DFT results

CrAsS [P213]; r2SCAN; theoretical minimum direct band gap: 1.67 eV
Sn$_{3}$S$_{4}$ [C2/m]; r2SCAN+rVV10; electron effective mass in a direction tilted 5 degrees from the c axis: 0.091 m0; m$_{e}$* along b: 0.34 m0; electron mass in a direction 5° away from the perpendicular to the b–c plane: 1.2 m0
ZrTiO4 [I41/a]; r2SCAN; energy separation between the two highest valence bands: 0.00 eV
Cs2NaAmF6 [Fm-3m]; r2SCAN; spin splitting between the valence band edges: 4.03 eV; energy of the other spin channel's band edge above the conduction band minimum: 2.58 eV
SrCo$_{2}$Sb$_{2}$ [I4/mmm]; r2SCAN; avg. Bader vol. (Sr): 19.0 Å^3; avg. Bader vol. (Co): 15.6 Å^3; avg. Bader vol. (Sb): 27.8 Å^3
CsMg$_{3}$ZnP$_{3}$ [Pmm2]; r2SCAN; hull distance: 7 meV atom⁻¹; E$_{coh}$ per atom: 2.90 eV atom⁻¹; crystal density: 3.12 g/cm3
Na2SnAs2Se6 [P-3]; r2SCAN+rVV10 shifted to the HSE06 gap; theoretical absorption edge offset above E$_{g}$: 0.66 eV; lowest photon energy with direct absorption coefficient α$_{dir}$ ≥ 10 μm⁻¹: 2.45 eV; coefficient of direct absorption for 589 nm light: 6.0 per μm; ideal solar cell efficiency η (thickness L = 0.5 μm, direct absorption): 16.0 %
Ba2ErCu4O8 [Cmmm]; r2SCAN; orbital-resolved DOS at E$_{F}$ for Ba 5d (eV⁻¹ per Ba atom): 0.012; orbital-resolved DOS at E$_{F}$ for Er 5d (eV⁻¹ per Er atom): 0.005; orbital-resolved DOS at E$_{F}$ for Cu 3d (eV⁻¹ per Cu atom): 0.25; orbital-resolved DOS at E$_{F}$ for O 2p (eV⁻¹ per O atom): 0.13